Fe6Zn (R-3m), (01-12) surface by r²SCAN → surface energy per unit area 2.33 J/m^2